{"compound": "6H-SiC", "space_group": "P63mc", "system": "+2% biaxial strain in the (0001) plane, other dimensions held", "method": "Tersoff (force field)", "strain energy per atom [meV per atom]": 15.02, "average in-plane normal stress (+ tensile, − compressive) [GPa]": 11.13}
{"compound": "ordered Ga0.5Al0.5N", "space_group": "P3m1", "system": "ε_biax = +2.4% in the (0001) plane", "method": "PBE", "strain energy per atom [meV per atom]": 16.55, "average in-plane normal stress (+ tensile, − compressive) [GPa]": 9.771}
{"compound": "zinc selenide", "space_group": "P4/nmm", "system": "ε_biax = -1.5% in the (001) plane", "method": "PET-MAD-S 1.6+D3(BJ) (machine-learned potential)", "strain energy per atom [meV per atom]": 2.169, "average in-plane normal stress (+ tensile, − compressive) [GPa]": -1.076}
{"compound": "Al2GaIn2N5", "space_group": "R3m", "system": "ε_biax = -1.2% in the (0001) plane", "method": "PET-OMAD-S+D3(BJ) (machine-learned potential)", "strain energy per atom [meV per atom]": 3.939, "average in-plane normal stress (+ tensile, − compressive) [GPa]": -4.327}
{"compound": "Ga3InP3Sb", "space_group": "Pmm2", "system": "uniaxially strained by +2.4% along [100]", "method": "GFN1-xTB (tight binding)", "strain energy per atom [meV per atom]": 3.625, "uniaxial stress σ (positive in tension) [GPa]": 1.965}
{"compound": "Sn2Si3Ge5", "space_group": "R3m", "system": "+4.5% shear strain between [010] and [001]", "method": "PBEsol", "strain energy per atom [meV per atom]": 6.154, "σ_shear [GPa]": 1.829}
{"compound": "TlPt2S3", "space_group": "P-3m1", "system": "ε_biax = +1.5% in the (0001) plane", "method": "AM05", "strain energy per atom [meV per atom]": 3.517, "average in-plane normal stress (+ tensile, − compressive) [GPa]": 1.778}
{"compound": "Ti2ZrPb3O9", "space_group": "Pm", "system": "uniaxially strained by -1.5% along [010]", "method": "PBEsol", "strain energy per atom [meV per atom]": 1.355, "uniaxial stress σ (positive in tension) [GPa]": -2.073}
{"compound": "Al2NP", "space_group": "R3m", "system": "+1% [1-100] uniaxial strain, lateral dimensions fixed", "method": "PET-OMAD-S (machine-learned potential)", "strain energy per atom [meV per atom]": 0.936, "uniaxial stress σ (positive in tension) [GPa]": 1.887}
{"compound": "TiZrSr2O6", "space_group": "I4/m", "system": "ε_biax = +1.5% in the (001) plane", "method": "PBE", "strain energy per atom [meV per atom]": 4.677, "average in-plane normal stress (+ tensile, − compressive) [GPa]": 4.012}
{"compound": "PbB2GeO6", "space_group": "R-3", "system": "ε_biax = -1.5% in the (0001) plane", "method": "CHGNet 0.3.0 (machine-learned potential)", "strain energy per atom [meV per atom]": 3.838, "average in-plane normal stress (+ tensile, − compressive) [GPa]": -3.251}
{"compound": "ordered Si0.5Ge0.25Sn0.25", "space_group": "P-4m2", "system": "ε_biax = -2.4% in the (001) plane", "method": "LDA", "strain energy per atom [meV per atom]": 11.42, "average in-plane normal stress (+ tensile, − compressive) [GPa]": -3.288}